Calculated properties

Calculations on triclinic BaMoB2O6 (space group No. 2) with r2SCAN+U yield a Ba 5p PDOS per atom integrated over occupied states of 5.9, a barycentre of the filled part of the Ba 5p band referenced to the valence band edge Ev of -11.54 eV, a Mo 4d PDOS per atom integrated over occupied states of 3.7, a barycentre of the filled part of the Mo 4d band referenced to the valence band edge Ev of -3.73 eV, a B 2p PDOS per atom integrated over occupied states of 1.0 and a barycentre of the filled part of the B 2p band referenced to the valence band edge Ev of -5.58 eV.

With r2SCAN meta-GGA, we obtain for hexagonal BaY3Ru intermetallic (space group No. 194) a Ba 5p PDOS per atom integrated over occupied states of 5.9, an occupied Ba 5p band center relative to the Fermi level of -14.06 eV, an Y 4d PDOS per atom integrated over occupied states of 2.0, an occupied Y 4d band center relative to the Fermi level of -1.41 eV, a Ru 4d PDOS per atom integrated over occupied states of 7.5 and an occupied Ru 4d band center relative to the Fermi level of -2.26 eV.

With r2SCAN meta-GGA, we obtain for cubic Zn4P6N12Se (space group No. 217) a Se 4p PDOS per atom integrated over occupied states of 5.2 and a barycentre of the filled part of the Se 4p band referenced to the valence band edge Ev of -1.48 eV.

Calculations on tetragonal manganese niobium molybdenum oxide MnNbMoO6 (space group No. 102) with r2SCAN+U yield a Mn 3d PDOS per atom integrated over occupied states of 5.1, a barycentre of the filled part of the Mn 3d band referenced to the valence band edge Ev of -2.74 eV, a Nb 4d PDOS per atom integrated over occupied states of 2.5, a barycentre of the filled part of the Nb 4d band referenced to the valence band edge Ev of -5.27 eV, a Mo 4d PDOS per atom integrated over occupied states of 3.5 and a barycentre of the filled part of the Mo 4d band referenced to the valence band edge Ev of -4.75 eV.

With r2SCAN+U, we obtain for trigonal actinium copper cobalt oxide Ac3Cu2CoO9 (space group No. 164) an Ac 5f PDOS per atom integrated over occupied states of 0.4, an occupied Ac 5f band center relative to the Fermi level of -3.11 eV, an O 2p PDOS per atom integrated over occupied states of 4.8 and an occupied O 2p band center relative to the Fermi level of -3.04 eV.

With r2SCAN meta-GGA, we obtain for Y2ZrGaN (space group P4/mmm) a Ga 4p PDOS per atom integrated over occupied states of 2.5, an occupied Ga 4p band center relative to the Fermi level of -1.97 eV, a N 2p PDOS per atom integrated over occupied states of 4.1 and an occupied N 2p band center relative to the Fermi level of -4.45 eV.

With r2SCAN meta-GGA, we obtain for monoclinic rubidium rhodium iridium selenide Rb3Rh2IrSe6 (space group No. 12) a Rb 4p PDOS per atom integrated over occupied states of 6.0, a barycentre of the filled part of the Rb 4p band referenced to the valence band edge Ev of -11.92 eV, a Rh 4d PDOS per atom integrated over occupied states of 8.0, a barycentre of the filled part of the Rh 4d band referenced to the valence band edge Ev of -2.21 eV, an Ir 5d PDOS per atom integrated over occupied states of 7.7 and a barycentre of the filled part of the Ir 5d band referenced to the valence band edge Ev of -2.29 eV.

With r2SCAN meta-GGA, we obtain for YMo2Si2C (space group P4/mmm) a C 2p PDOS per atom integrated over occupied states of 3.1 and an occupied C 2p band center relative to the Fermi level of -4.45 eV.

With r2SCAN meta-GGA, we obtain for hexagonal hafnium palladium aluminum silicide Hf3PdAl3Si2 (space group No. 189) a Hf 5d PDOS per atom integrated over occupied states of 3.2, an occupied Hf 5d band center relative to the Fermi level of -2.69 eV, a Pd 4d PDOS per atom integrated over occupied states of 9.3, an occupied Pd 4d band center relative to the Fermi level of -4.81 eV, an Al 3p PDOS per atom integrated over occupied states of 2.3 and an occupied Al 3p band center relative to the Fermi level of -4.21 eV.

Calculations on monoclinic zirconium manganese nickel arsenide Zr4MnNiAs2 (space group No. 6) with r2SCAN meta-GGA yield an As 4s PDOS per atom integrated over occupied states of 1.5, an occupied As 4s band center relative to the Fermi level of -12.00 eV, an As 4p PDOS per atom integrated over occupied states of 3.8 and an occupied As 4p band center relative to the Fermi level of -4.14 eV.

Calculations on C9H10CuN6O (space group P-1) with r2SCAN+rVV10 yield a Cu 3d PDOS per atom integrated over occupied states of 9.3, a barycentre of the filled part of the Cu 3d band referenced to the valence band edge Ev of -2.49 eV, a C 2p PDOS per atom integrated over occupied states of 2.7, a barycentre of the filled part of the C 2p band referenced to the valence band edge Ev of -5.53 eV, an O 2p PDOS per atom integrated over occupied states of 4.7 and a barycentre of the filled part of the O 2p band referenced to the valence band edge Ev of -4.23 eV.

Calculations on RbNbB2O6 (space group Pmn21) with r2SCAN meta-GGA yield an O 2p PDOS per atom integrated over occupied states of 4.9 and a barycentre of the filled part of the O 2p band referenced to the valence band edge Ev of -2.56 eV.

Calculations on tetragonal Fe5V2SiB2 (space group No. 127) with r2SCAN meta-GGA yield a V 3d PDOS per atom integrated over occupied states of 3.8, an occupied V 3d band center relative to the Fermi level of -2.39 eV, a Fe 3d PDOS per atom integrated over occupied states of 7.0, an occupied Fe 3d band center relative to the Fermi level of -2.21 eV, a Si 3p PDOS per atom integrated over occupied states of 2.9 and an occupied Si 3p band center relative to the Fermi level of -4.70 eV.

Calculations on trigonal GeSiTe3 (space group No. 162) with r2SCAN+rVV10 yield a Te 5p PDOS per atom integrated over occupied states of 4.1 and an occupied Te 5p band center relative to the Fermi level of -2.57 eV.

Calculations on monoclinic USbSe4 (space group No. 12) with r2SCAN+rVV10 yield a Se 4p PDOS per atom integrated over occupied states of 4.3 and a barycentre of the filled part of the Se 4p band referenced to the valence band edge Ev of -2.26 eV.

With r2SCAN meta-GGA, we obtain for tetragonal Sc2MgPt3 intermetallic (space group No. 123) a Sc 3d PDOS per atom integrated over occupied states of 1.8, an occupied Sc 3d band center relative to the Fermi level of -3.14 eV, a Pt 5d PDOS per atom integrated over occupied states of 9.1 and an occupied Pt 5d band center relative to the Fermi level of -3.68 eV.

With r2SCAN meta-GGA, we obtain for Mg6Ni16As7 (space group Fm-3m) a Ni 3d PDOS per atom integrated over occupied states of 9.0, an occupied Ni 3d band center relative to the Fermi level of -2.13 eV, an As 4s PDOS per atom integrated over occupied states of 1.6, an occupied As 4s band center relative to the Fermi level of -12.99 eV, an As 4p PDOS per atom integrated over occupied states of 4.1 and an occupied As 4p band center relative to the Fermi level of -5.56 eV.

Calculations on monoclinic platinum thallium hydride PtTlH4 (space group No. 15) with r2SCAN meta-GGA yield a Pt 5d PDOS per atom integrated over occupied states of 8.8, an occupied Pt 5d band center relative to the Fermi level of -4.59 eV, a Tl 6s PDOS per atom integrated over occupied states of 1.9, an occupied Tl 6s band center relative to the Fermi level of -5.37 eV, a Tl 6p PDOS per atom integrated over occupied states of 0.9 and an occupied Tl 6p band center relative to the Fermi level of -4.30 eV.

With r2SCAN meta-GGA, we obtain for monoclinic hafnium titanium palladium arsenide HfTi2Pd4As4 (space group No. 6) an As 4s PDOS per atom integrated over occupied states of 1.6, an occupied As 4s band center relative to the Fermi level of -12.10 eV, an As 4p PDOS per atom integrated over occupied states of 3.8 and an occupied As 4p band center relative to the Fermi level of -4.19 eV.

Calculations on orthorhombic cerium chromium nitride Ce2CrN3 (space group No. 71) with r2SCAN meta-GGA yield a N 2p PDOS per atom integrated over occupied states of 3.9 and an occupied N 2p band center relative to the Fermi level of -3.34 eV.

With r2SCAN meta-GGA, we obtain for orthorhombic sodium copper zirconium sulfide NaCuZrS3 (space group No. 63) a Cu 3d PDOS per atom integrated over occupied states of 9.6, a barycentre of the filled part of the Cu 3d band referenced to the valence band edge Ev of -2.54 eV, a Zr 4d PDOS per atom integrated over occupied states of 2.7, a S 3p PDOS per atom integrated over occupied states of 4.8 and a barycentre of the filled part of the S 3p band referenced to the valence band edge Ev of -3.35 eV.

With r2SCAN meta-GGA, we obtain for orthorhombic strontium calcium molybdenum nitride Sr2CaMoN4 (space group No. 31) a Mo 4d PDOS per atom integrated over occupied states of 3.8, a barycentre of the filled part of the Mo 4d band referenced to the valence band edge Ev of -3.19 eV, a N 2p PDOS per atom integrated over occupied states of 4.4 and a barycentre of the filled part of the N 2p band referenced to the valence band edge Ev of -1.70 eV.

Calculations on triclinic C11H23FeN2SSi2 (space group No. 2) with r2SCAN+rVV10 yield a Si 3p PDOS per atom integrated over occupied states of 1.5, a barycentre of the filled part of the Si 3p band referenced to the valence band edge Ev of -3.21 eV, a C 2p PDOS per atom integrated over occupied states of 3.3, a barycentre of the filled part of the C 2p band referenced to the valence band edge Ev of -4.43 eV, a S 3p PDOS per atom integrated over occupied states of 4.8 and a barycentre of the filled part of the S 3p band referenced to the valence band edge Ev of -1.59 eV.

Calculations on triclinic calcium tin selenide CaSn4Se6 (space group No. 1) with r2SCAN+rVV10 yield a Sn 5s PDOS per atom integrated over occupied states of 1.7, a barycentre of the filled part of the Sn 5s band referenced to the valence band edge Ev of -6.41 eV, a Sn 5p PDOS per atom integrated over occupied states of 1.9, a Se 4p PDOS per atom integrated over occupied states of 4.6 and a barycentre of the filled part of the Se 4p band referenced to the valence band edge Ev of -2.86 eV.